First-principles data

Within GGA-PBEsol, the orthorhombic PdSi(010) surface (5.2 Å slab) is found to have a workfunction of 4.65 eV.